First-principles data

According to PET-OMat-S (machine-learned potential), MnFe2Ni3 [P4/mmm] has an enthalpy of formation of -0.04 eV per atom. According to r²SCAN, the (112̄0) facet of trigonal Cl₆KLiMn [P312] (9.3 Å thick film) (remark: doubtful: the cell's symmetry or starting geometry may have kept it from a lower structure) has a maximum local spin moment of 3.012 μB.